Computed values

DFT-r2SCAN run on cubic indium(III) phosphide [F-43m, no. 216], tin-on-indium substitution paired with hydrogen at an interstitial site, charge 0, C3v symmetry, local vibrational mode: the 3rd highest of 4, mostly of atoms other than the defect's H, 2-fold degenerate (remark: may lie within the host's longitudinal optical band) finished: harmonic wavenumber = 354 cm-1, harmonic wavenumber (64-site cell, one k-point) = 352 cm-1
rev-vdW-DF2 run on hydroxylated α-Al2O3(1-102), with 4.1 terminal OH and 4.1 bridging OH per nm², band of the bend of OH bonded to three Al (mixed with the Al-O stretch of O bonded to three Al and Hf; the 4th highest in wavenumber of 4 such; one mode per cell) at the reacting site after the step O-H* + HfCl4 → O-HfCl3* + HCl, 1.2 nm² cell (remark: such values missed their lab check in r2SCAN+rVV10; the product may have lower forms; less sure, as it couples to atoms that were held) finished: harmonic wavenumber = 606 cm-1
r²SCAN+rVV10 run on (SH + H)/Ge(100)-(2×1) with one pair on every dimer and all pairs oriented alike along the row, band of the Ge-S stretch of SH bonded to Ge and Hf (one mode per cell) at the reacting site after the step S-H* + HfCl4 → S-HfCl3* + HCl, simulation cell of 1.3 nm² (remark: the product may have lower forms) finished: harmonic wavenumber = 309 cm-1, harmonic wavenumber with D in place of H = 306 cm-1
DFT-r2SCAN run on ferroelectric orthorhombic hafnium dioxide, titanium-on-hafnium substitution paired with hydrogen at an interstitial site, charge -3, C1 symmetry, local vibrational mode: the 3rd highest of 3 finished: harmonic wavenumber = 1086 cm-1
DFT-PBEsol run on α-cristobalite SiO2(101) surface with 4.9 single silanol groups per nm², band of the C-O stretch of O bonded to C and Hf (mixed with the rock of CH3 bonded to C; the lower in wavenumber of 2 such; 2 modes per cell) at the reacting site after the step O-H* + Hf(OiPr)4 → O-Hf(OiPr)3* + iPrOH, simulation cell of 1.6 nm² (remark: such values missed their lab check in r2SCAN+rVV10; another conformer than in r2SCAN+rVV10; the product may have lower forms) finished: harmonic wavenumber (intensity-weighted mean) = 988 cm-1
r²SCAN+rVV10 run on InGaZnO4 (amorphous, surface OH: 6.9 nm⁻²), band of the antisymmetric C-H stretch of CH3 bonded to N (the lower in wavenumber of 2 such; 2 modes per cell) at the reacting site before the step O-H* + O-SiMe2(NMe2)* → (O)2SiMe2* + HNMe2 (earlier: SiMe2(NMe2)2 binds at O-H and loses NMe2 as HNMe2), simulation cell of 1.2 nm² (remark: such values missed their lab check in r2SCAN+rVV10; one small patch, and a learned potential made the glass) finished: harmonic wavenumber (intensity-weighted mean) = 3024 cm-1, anharmonic wavenumber (Morse estimate) = 2891 cm-1, harmonic wavenumber with D in place of H = 2239 cm-1
r²SCAN+rVV10 run on clean (010) surface of the β polymorph of Ga2O3, band of the antisymmetric Ga-N stretch of N bonded to two C and two Ga (mixed with the skeletal bend at N bonded to two C and two Ga; skeletal bend at Ga bonded to N and three O; one mode per cell) at the reacting site after the step SiMe3(NMe2) → SiMe3* + NMe2*, simulation cell of 1.4 nm² (remark: such values missed their lab check in r2SCAN+rVV10; the product may have lower forms) finished: harmonic wavenumber = 502 cm-1, harmonic wavenumber with D in place of H = 467 cm-1
PBEsol at r²SCAN's lattice run on zinc blende SiGe [F-43m, no. 216], carbon-on-silicon substitution paired with the silicon vacancy, an ordered alloy, charge +1, Cs symmetry, local vibrational mode: the 3rd highest of 3 (remark: the cell may be too small; may depend on the cell's size and k-points) finished: harmonic wavenumber = 482 cm-1
r²SCAN+rVV10 run on pristine Rh(111) slab, band of the skeletal bend at Ni bonded to three C and three Rh (mixed with the skeletal bend at C bonded to Ni and O; Rh-C stretch of C bonded to Ni, O and Rh; one mode per cell) at the reacting site after the step Ni(CO)4 → Ni(CO)3* + CO*, simulation cell of 1.0 nm² (remark: such values missed their lab check in r2SCAN+rVV10; the product may have lower forms) finished: harmonic wavenumber = 487 cm-1
DFT-PBEsol run on Ru(0001) with 0.25 ML of O in hcp hollows, (2×2), band of the skeletal bend at C bonded to two C and three Ru (one mode per cell) at the reacting site after the step RuCp2 → C10H9Ru* + H* (RuCp2 dissociates at a C-H bond of a ring), simulation cell of 1.0 nm² (remark: such values missed their lab check in r2SCAN+rVV10; the product may have lower forms) finished: harmonic wavenumber = 540 cm-1
DFT-PBEsol run on adsorbate-free Si(111)-2×2 surface with adatoms, band of the Si-H stretch of SiH bonded to three Si (one mode per cell) at the reacting site after the step SiH2Cl2(g) → SiHCl2* + H* (at an adatom and the nearest rest atom (bare Si and bare Si)), simulation cell of 1.5 nm² (remark: the product may have lower forms) finished: harmonic wavenumber = 2099 cm-1
DFT-PBEsol run on pristine Mo(110) slab, band of the C-H stretch of CH3 bonded to C (the lower in wavenumber of 2 such; one mode per cell) at the reacting site before the step Et* → CH2=CH2* + H* (earlier: Et is adsorbed alone), simulation cell of 1.1 nm² (remark: such values missed their lab check in r2SCAN+rVV10) finished: harmonic wavenumber = 2140 cm-1
RPBE at r²SCAN's lattice run on 4H-carborundum, magnesium-on-silicon substitution paired with a phosphorus-on-carbon substitution, 4H polytype, charge +1, nearly C3v symmetry, local vibrational mode: the 3rd highest of 3, mostly of atoms other than the defect's Mg, 2-fold degenerate, in a phonon gap (remark: its lab check passed, but had no case like this; the ground state's spin is unsure) finished: harmonic wavenumber (96-site cell, one k-point) = 650 cm-1
r²SCAN+rVV10 run on β-Si3N4(0001) with surface densities of 6.0 nm⁻² for NH2 and 6.0 nm⁻² for NH, band of the antisymmetric Mo-Cl stretch of Cl bonded to Mo (one mode per cell) at the reacting site after the step N-MoCl4* + NH3 → N-MoCl3(NH2)* + HCl (earlier: MoCl5 binds at N-H and loses Cl as HCl; one surface proton had also moved), simulation cell of 1.5 nm² (remark: such values missed their lab check in r2SCAN+rVV10; the product may have lower forms; less sure, as it couples to atoms that were held) finished: harmonic wavenumber = 325 cm-1, harmonic wavenumber with D in place of H = 324 cm-1
HSE06-D3(BJ) run on bare MgO(100), band of the rock of CH3 bonded to Si (mixed with the antisymmetric Si-C stretch of CH3 bonded to Si; the 3rd highest in wavenumber of 3 such; one mode per cell) at the reacting site after the step SiMe3(NMe2) → SiMe3* + NMe2*, 1.4 nm² cell (remark: such values missed their lab check in r2SCAN+rVV10; the product may have lower forms) finished: harmonic wavenumber = 699 cm-1
r²SCAN+rVV10 run on (2×1)-O on W(110), 0.5 ML, threefold hollow adsorption, band of the Hf-O stretch of O bonded to Hf and two W (mixed with the W-O stretch of O bonded to Hf and two W; one mode per cell) at the reacting site after the step HfCl4 → HfCl3* + Cl*, simulation cell of 1.1 nm² (remark: such values missed their lab check in r2SCAN+rVV10; the product may have lower forms) finished: harmonic wavenumber = 658 cm-1
PBEsol at r²SCAN's lattice run on wurtzite GaN [P63mc], B on Ga's site next to interstitial Be, charge 0, C1 but nearly Cs symmetry, local vibrational mode: the highest of 13, mainly a stretch of N-B finished: harmonic wavenumber = 1172 cm-1
DFT-r2SCAN run on A-lanthanum(III) oxide, native oxygen interstitial paired with a native oxygen interstitial, charge -2, at a 6-fold site of O, C1 symmetry, local vibrational mode: the 4th highest of 6 (remark: its lab check passed, but had no case like this; may lie within the host's longitudinal optical band) finished: harmonic wavenumber = 576 cm-1, harmonic wavenumber (¹⁸O in place of ¹⁶O at both of the defect's O) = 573 cm-1
DFT-r2SCAN run on cubic indium sesquioxide, gallium-on-indium substitution paired with a silicon-on-indium substitution, charge +1, C1 symmetry, further mode above the host's phonon bands: the highest of 2, largest on an O with 3 In as neighbours finished: harmonic wavenumber = 671 cm-1
r²SCAN+rVV10 run on pristine Al(111) slab, band of the antisymmetric N-C stretch of CH3 bonded to N (mixed with the rock of CH3 bonded to N; the lower in wavenumber of 2 such; one mode per cell) at the reacting site before the step SiMe3* → SiMe2* + Me* (earlier: SiMe3(NMe2) dissociates at its bond to NMe2), simulation cell of 1.1 nm² (remark: such values missed their lab check in r2SCAN+rVV10) finished: harmonic wavenumber = 1042 cm-1, harmonic wavenumber with D in place of H = 814 cm-1